Simulation summary

r2SCAN gives TiV2Mn3 (P4/mmm) (remark: doubtful) a lowest zone-centre optic mode frequency (negative when imaginary) of 127.5 1/cm. PBEsol gives NaTlInNbTe4 (I222) a lowest zone-centre optic mode frequency (negative when imaginary) of 26.34 1/cm. PET-MAD-S 1.6 (machine-learned potential) predicts that Mg2Sn3S3Se2 (R-3m) has a lowest zone-centre optic mode frequency (negative when imaginary) of 29.65 1/cm. r2SCAN gives GaAlP2 (P-4m2) a lowest zone-centre optic mode frequency (negative when imaginary) of 133.8 1/cm, an average lattice thermal conductivity at 300 K of 53.50 W/(m K), a 300 K lattice thermal conductivity (LTC) transverse to the c axis of 57.10 W/(m K), a κ_L along the c axis at 300 K of 46.29 W/(m K) and a lattice thermal conductivity (κ_xx + κ_yy + κ_zz)/3 at 300 K with one isotope per element of 55.12 W/(m K). Hartree-Fock+SOC gives monoclinic Ca2GaSbO6 (C2/m, no. 12) a lowest zone-centre optic mode frequency (negative when imaginary) of 73.73 1/cm. r2SCAN predicts that monoclinic Sc6Bi2SbS3 (C2/m, no. 12) (under uniaxial strain of +1.6% in the [010] direction, other dimensions fixed) has a lowest zone-centre optic mode frequency (negative when imaginary) of 74.54 1/cm. SevenNet-0 (machine-learned potential) gives V5Au (Cmmm) a lowest zone-centre optic mode frequency (negative when imaginary) of 66.09 1/cm. r2SCAN gives trigonal Al6PAs2Sb3 (P3m1, no. 156) (-1.5% (0001) biaxial strain) a lowest zone-centre optic mode frequency (negative when imaginary) of 37.06 1/cm, an average lattice thermal conductivity at 300 K of 27.62 W/(m K), a 300 K lattice thermal conductivity (LTC) transverse to the c axis of 33.16 W/(m K) and a lattice thermal conductivity (κ_xx + κ_yy + κ_zz)/3 at 300 K with one isotope per element of 27.98 W/(m K). MACE-MPA-0 (machine-learned potential) gives cubic TiIrRhGa (F-43m, no. 216) a lowest zone-centre optic mode frequency (negative when imaginary) of 145.3 1/cm. PBEsol predicts that hexagonal Ca2Zn2SiGe (P-6m2, no. 187) has a lowest zone-centre optic mode frequency (negative when imaginary) of 58.33 1/cm. PBEsol predicts that Pt2Cu2AsPS4 (Cm) (at 8 GPa) has a lowest zone-centre optic mode frequency (negative when imaginary) of 82.77 1/cm. PET-MAD-S 1.6 (machine-learned potential) predicts that trigonal Ga2Al2AsSb3 (P3m1, no. 156) (+2% (11-20) biaxial strain) has a lowest zone-centre optic mode frequency (negative when imaginary) of 42.91 1/cm.